Calculated properties

1. Zr4SiSn (I422): GGA-PBEsol ρ(300 K) 26.5 micro-ohm cm
2. SnCdCu2S2Se2 (Fmm2), on the lattice of Cu2CdGeS2Se2: r²SCAN computed minimum direct band gap 0.357 eV
3. Y-Pd-Al compound YPd2Al (R-3m): MS-B86bl electronic DOS in a window of about ±0.2 eV centered on the Fermi energy 0.519 states/eV per atom, Fermi velocity averaged over the Fermi surface 6.235 10⁵ m/s
4. copper selenide (CuSe) (Pmmn), on the lattice of CuTe: HSE06+D3(BJ) (remark: doubtful) Fermi velocity averaged over the Fermi surface 5.691 10⁵ m/s
5. TeSeO6 (R-3), 1 + 1 superlattice: GGA-PBEsol (remark: doubtful) total (electronic + ionic) dielectric constant 19.0
6. calcium cadmium silicide (Ca2CdSi) (Fm-3m): HSE (remark: without LO-TO splitting) highest-frequency Γ mode without LO–TO splitting 188 cm⁻¹
7. Pt-Co-Cu compound PtCo2Cu3 (P-6m2): r²SCAN V/N 12.3 Å³/atom
8. Mg-Ta-Ni compound MgTaNi2 (Fm-3m): BEEF-vdW elastic constant C44 79.54 GPa, isotropic Poisson ratio (VRH) 0.321, polycrystalline longitudinal sound velocity 4.993 km s⁻¹, shear sound speed (polycrystalline) 2.563 km s⁻¹, Debye temperature from elastic constants 352.4 K